Calculated properties

Task: estimate the DD-r2SCANH with spin-orbit coupling result for ordered MgSiAs$_{1.5}$P$_{0.5}$ (space group C2, #5).
Answer: DD-r2SCANH minimum direct gap minus fundamental gap 0.00 eV

Task: estimate the DD-r2SCANH with spin-orbit coupling result for Ba$_{3}$Si$_{2}$As$_{4}$ (space group C2/c, #15).
Answer: DD-r2SCANH minimum direct gap minus fundamental gap 0.10 eV

Q: What does DD-r2SCANH with spin-orbit coupling give for CsNaZnTe$_{2}$ (space group C2/c, #15)?
A: The DD-r2SCANH minimum direct gap minus fundamental gap is 0.00 eV.

Q: What does DD-r2SCANH with spin-orbit coupling give for monoclinic lanthanum(III) phosphate?
A: The DD-r2SCANH minimum direct gap minus fundamental gap is 0.12 eV.

Q: What does DD-r2SCANH with spin-orbit coupling give for ZnBeTe$_{2}$ (space group P$\bar{4}$m2, #115)?
A: The DD-r2SCANH minimum direct gap minus fundamental gap is 0.31 eV.

Task: estimate the DD-r2SCANH with spin-orbit coupling result for LaMgGaO$_{4}$ (space group Pnma, #62).
Answer: DD-r2SCANH minimum direct gap minus fundamental gap 0.05 eV

Task: estimate the DD-r2SCANH with spin-orbit coupling result for CaCuSF (space group P4/nmm).
Answer: DD-r2SCANH minimum direct gap minus fundamental gap 0.00 eV

Q: What does DD-r2SCANH give for cristobalite-type boron orthophosphate?
A: The DD-r2SCANH minimum direct gap minus fundamental gap is 0.25 eV.

Task: estimate the DD-r2SCANH with spin-orbit coupling result for defect chalcopyrite CdIn2Te4 (space group I-4).
Answer: DD-r2SCANH minimum direct gap minus fundamental gap 0.00 eV

Q: What does DD-r2SCANH give for Ba$_{3}$Tm$_{4}$O$_{9}$ (space group R32, #155) (remark: 4f levels left out)?
A: The DD-r2SCANH minimum direct gap minus fundamental gap is 0.00 eV.

Q: What does DD-r2SCANH with spin-orbit coupling give for SrMg$_{2}$F$_{6}$ (space group P$\bar{3}$1m, #162)?
A: The DD-r2SCANH minimum direct gap minus fundamental gap is 0.06 eV.

Q: What does DD-r2SCANH with spin-orbit coupling give for Ta$_{2}$SbS$_{10}$ (space group P2$_{1}$2$_{1}$2, #18)?
A: The DD-r2SCANH minimum direct gap minus fundamental gap is 0.07 eV.